According to DFT-PBE, B2 CuPd (No. 221) (remark: doubtful: the cell and its end members may not have kept one structure) has an alloy formation energy referenced to the Fm-3m phases of palladium and copper of -122.4 meV atom⁻¹.